r²SCAN+rVV10 gives amorphous 28.5La₂O₃-54HfO₂-17.5Al₂O₃ (mol%) (remark: a learned potential made the glass) a mass density of 6.826 g/cm^3, an elastic modulus (E) of 111 GPa, an avg. CN of cations of 6.14, an average bond distance of 2.234 Å and an E_form of -3.64 eV/atom.
r²SCAN with HSE06's shift gives a-Si₀.₅₅La₀.₂₆Zr₀.₁₉O₁.₀₃₄N₀.₅₅₇ (remark: a learned potential made the glass) a calculated E_Tauc of 4.28 eV and a RI at 633 nm of 1.985.